r2SCAN run on Mg2CuGaS4 in I-42m, Se_S, 1 in 16 finished: energy of substitution = 0.42 eV
LDA run on Ga2AlB3As6 in P1, P substituting for As (site 5 of 6), 1 in 24 (remark: doubtful: it includes the strain energy of another functional's geometry) finished: energy of substitution = -0.39 eV
MACE-MPA-0 (machine-learned potential) run on HfRe3S4Te4 in R3m, V_S^{0} (next to 1 Hf and 2 Re), 24-atom cell, from the pure elements finished: ΔEf = 2.74 eV
r2SCAN run on CaMg5Sn6, (010)-oriented film, about 14 Å thick ({110} on the underlying tetragonal axes), with Li for the outermost Mg (remark: doubtful) finished: density of states N(E) averaged over approximately EF ± 0.2 eV = 0.325 states/eV per atom